{"compound": "orthorhombic Ni2O3 (nickel sesquioxide)", "space_group": "Fddd", "method": "r²SCAN+U", "energy of formation [eV/atom]": -0.86, "experimental value": "Ni2O3 (phase not stated): formation enthalpy -489.5 kJ/mol, or -1.015 eV/atom"}
{"compound": "orthorhombic W2CuSn", "space_group": "Pmm2", "method": "r2SCAN", "energy of formation [eV/atom]": 0.08}
{"compound": "orthorhombic Sr2Y2O5", "space_group": "Pnnm", "method": "r2SCAN", "energy of formation [eV/atom]": -3.46}
{"compound": "monoclinic MoGa2Si", "space_group": "P21/c", "method": "r2SCAN", "energy of formation [eV/atom]": -0.02}
{"compound": "tetragonal MnAl2Si", "space_group": "P42/mnm", "method": "r2SCAN", "energy of formation [eV/atom]": -0.15}
{"compound": "monoclinic Zr2PtSb4", "space_group": "P21/m", "method": "r²SCAN+rVV10", "energy of formation [eV/atom]": -0.66}
{"compound": "ScRe3Fe8Be4", "space_group": "Pm-3m", "method": "r2SCAN", "energy of formation [eV/atom]": 0.10}
{"compound": "Ge3S5", "space_group": "Cmcm", "method": "r²SCAN+rVV10", "energy of formation [eV/atom]": -0.33}
{"compound": "monoclinic Nb7C2", "space_group": "C2/m", "method": "r2SCAN", "energy of formation [eV/atom]": -0.33}
{"compound": "triclinic Al2GeSiTe6", "space_group": "P1", "method": "r²SCAN+rVV10", "energy of formation [eV/atom]": -0.25}
{"compound": "monoclinic PdRuO2", "space_group": "P21/m", "method": "r2SCAN", "energy of formation [eV/atom]": -0.73}
{"compound": "triclinic GaCl2F", "space_group": "P-1", "method": "r²SCAN+rVV10", "energy of formation [eV/atom]": -1.88}
{"compound": "monoclinic Y4FeAs4O", "space_group": "P21/m", "method": "r²SCAN+rVV10", "energy of formation [eV/atom]": -1.81}
{"compound": "hexagonal NaAgF2", "space_group": "P63/mmc", "method": "r2SCAN", "energy of formation [eV/atom]": -2.06}
{"compound": "orthorhombic CaCN2 (calcium cyanamide)", "space_group": "Pnnm", "method": "r2SCAN", "energy of formation [eV/atom]": -1.00, "experimental value": "CaCN2 (R-3m): formation enthalpy -83.8 kcal/mol (298 K)"}
{"compound": "monoclinic GaSnO2", "space_group": "C2/m", "method": "r²SCAN+rVV10", "energy of formation [eV/atom]": -1.56}
{"compound": "Sc2MnAlBi", "space_group": "P63/mmc", "method": "r²SCAN+rVV10", "energy of formation [eV/atom]": -0.46}
{"compound": "tetragonal TiRu2O7", "space_group": "P42/mnm", "method": "r²SCAN+rVV10", "energy of formation [eV/atom]": -1.73}
{"compound": "LiPbNdIrO6", "space_group": "P21", "method": "r²SCANh", "energy of formation [eV/atom]": -1.85}
{"compound": "monoclinic YRuO4", "space_group": "P21/c", "method": "HSE06", "energy of formation [eV/atom]": -2.13}
{"compound": "hexagonal YCo2Cu3", "space_group": "P6/mmm", "method": "PBEsol", "energy of formation [eV/atom]": -0.05}
{"compound": "triclinic SrCrTiO6", "space_group": "P-1", "method": "r2SCAN", "energy of formation [eV/atom]": -2.71}
{"compound": "Ba2CaRuSb3", "space_group": "P-1", "method": "r2SCAN", "energy of formation [eV/atom]": -0.93}
{"compound": "NiGeWO6", "space_group": "Pnc2", "method": "r²SCAN+U", "energy of formation [eV/atom]": -1.86}
{"compound": "triclinic Ag2GaBO4", "space_group": "P-1", "method": "r2SCAN", "energy of formation [eV/atom]": -1.48}
{"compound": "orthorhombic Si2Sb2Te", "space_group": "Cmc21", "method": "r²SCAN+rVV10", "energy of formation [eV/atom]": 0.13}
{"compound": "orthorhombic SrZnGa2S5", "space_group": "P212121", "method": "r2SCAN", "energy of formation [eV/atom]": -1.19}
{"compound": "Li2FeF4", "space_group": "C2", "method": "r²SCAN+U", "energy of formation [eV/atom]": -2.77}
{"compound": "tetragonal Co4Ni4Pd", "space_group": "I4/mmm", "method": "r2SCAN", "energy of formation [eV/atom]": 0.03}
{"compound": "monoclinic AgAlTi2O6", "space_group": "C2/m", "method": "r2SCAN", "energy of formation [eV/atom]": -2.76}
{"compound": "triclinic Au2CSe", "space_group": "P1", "method": "r²SCAN+rVV10", "energy of formation [eV/atom]": 0.04}
{"compound": "tetragonal LaCuAl3", "space_group": "I4mm", "method": "PBEsol", "energy of formation [eV/atom]": -0.47}